* P substituting for Al at the Σ9 (221)[1-10] symmetric tilt grain boundary in CsCl-type NiAl, substituting on the most open Al site, one solute atom per 0.74 nm²: r²SCAN (remark: not checked against measurements) impurity segregation energy with respect to a substitutional lattice site in bulk NiAl (negative if bound) -0.68 eV
* bare Ru(0001), reaction Hf(MeCp)2Me(OMe) → C14H19HfO* + H* (by C-H scission; Hf(MeCp)2Me(OMe) = methoxo(methyl)bis(methylcyclopentadienyl)hafnium) at a full inhibitor layer of pyridine (bound by pyridine → pyridine*; 2.5 per nm²), less one molecule per cell,, 1.57 nm² cell: r²SCAN+rVV10 (remark: an unconfirmed saddle) interatomic distance between the reacting carbon and hydrogen atoms at the transition state 1.45 Å, interatomic distance between the reacting hydrogen and ruthenium atoms at the transition state 1.67 Å, interatomic distance between the reacting carbon and ruthenium atoms at the transition state 2.55 Å
* zinc-blende GaAs, Pt-on-Ga substitution (Pt$_\text{Ga}$), total magnetization (μB): 1 for q = 0, 0 for q = -1: r²SCAN (remark: the spin is unsure; a lower electronic state was found; such values missed their lab check) luminescence band width at 0 K for capture of an electron by the defect with charge 0 0.09 eV, PL band width W(0 K) for hole capture by the -1 state 0.10 eV
* a-InGaZnO$_4$ obtained at a quenching rate of 3 K ps⁻¹, Zn atom (bonded to 4 O at 1.90 to 2.05 Å), defect-free, melt-quenched sample 1: r²SCAN with semicore states (remark: such values missed their lab check; a learned potential made the glass) C_Q(⁶⁷Zn) 28.0 MHz
* SiMe2(NMe2)2 adsorbed on Si0.5Ge0.5(100)-(2×1), with one H on each dimer atom, associative (non-dissociative) adsorption at 0.82 nm⁻²: r²SCAN+rVV10 (remark: not checked against measurements; one random arrangement of the alloy) adsorption energy, defined as E(adsorbate/surface) − E(surface) − E(free adsorbate) -0.54 eV
* zinc-blende BP (F-43m, No. 216), B-site Zn, with the pure elements as reservoirs: rev-vdW-DF2 with HSE06 band edges (remark: not checked against measurements) defect formation energy with E$_F$ halfway between the VBM and CBM 2.78 eV, stable charge state q at midgap E$_F$ -1 e
* t-Hf$_{0.5}$Zr$_{0.5}$O$_2$:Sc (P42/nmc) with 6.25% Sc on the cation sublattice and 1.56% charge-compensating V_O on the O sublattice, in-plane lattice fixed to the polar phase's (111) plane at -1% biaxial strain, most stable orientation of this phase, one Hf$_{15}$Zr$_{15}$Sc$_2$O$_{63}$ special quasirandom structure: r²SCAN+rVV10 Bader charge of Sc (average) 2.12 e, Bader charge of Hf (average) 2.73 e, Bader charge of Zr (average) 2.69 e, Bader charge of O (average) -1.36 e
* dissociation step *Al(CH3)Cl2 → *AlCl2 + *CH3 on the (111) facet of Mo: rev-vdW-DF2 breaking Al-C bond distance at the TS 2.63 Å, modulus of the imaginary harmonic frequency of the transition structure on a rigid slab 62 cm-1, transition-state net Bader charge of the adsorbate -0.65 e, ΔZPE‡ (forward) -0.04 eV
* pair of neutral Mg and Xe atoms in vacuum, classical trajectories on the repulsive branch of the lowest potential curve found, at the stated c.m. energy: scalar-relativistic r²SCAN (remark: not checked against measurements) σ$_{MT}$(E = 100 eV) 4.24 Å², σ$_{MT}$(E = 300 eV) 2.38 Å², σ$_{MT}$(E = 1000 eV) 1.19 Å², σ$_{MT}$(E = 3000 eV) 0.555 Å²
* Cl–Si(100)(2×1) with one Si–Cl bond per dimer atom, C atom (in C4H8O; bonded to 2 H and 2 C; one of 2 alike) of reacted butanal (inserted into a surface Si-Si bond), adsorbed at an areal density of 0.85/nm²: r²SCAN+rVV10 (remark: other products may be lower) shortest C–H bond 1.09 Å, maximum C–H bond length 1.10 Å, C-C bond length (min) 1.52 Å, largest bond length d(C–C) 1.53 Å, vertical distance above the highest heavy atom of the adsorbate-free surface 1.8 Å
* crystalline Co(C$_5$H$_5$)$_2$, hypothetical P21/c molecular crystal with 2 formula units in the primitive cell, packing taken from the Fe analog: r²SCAN-D4//rev-vdW-DF2 (remark: the same calculation in rev-vdW-DF2 missed its lab check on differences between like compounds; melting and decomposition are ignored; this method overstates metal-organics' vapor pressures, on average over tenfold; the crystal's vibrations may need more k-points) log₁₀[p$_{vap}$(0 °C)/Pa] 1.2, log₁₀[p$_{vap}$(25 °C)/Pa] 2.3, log₁₀[p$_{vap}$(50 °C)/Pa] 3.2, log₁₀[p$_{vap}$(100 °C)/Pa] 4.7, temperature for a sublimation pressure of 1 Torr 294 K
* amorphous SiO$_2$ surface bearing 4.1 OH groups per nm², reaction O-H* + ZrCl4 → O-ZrCl3* + HCl, 1.45 nm² slab cell, gas phase at 10 Pa: transition-state theory on rev-vdW-DF2//r²SCAN+rVV10 (remark: not checked against measurements; one patch of a glass that a learned potential made; the slab has a lower form) activation energy from the local Arrhenius slope for gaseous product desorption at 250 °C 0.32 eV, 250 °C desorption rate constant of the gaseous product, as log10(k/s⁻¹) 12.5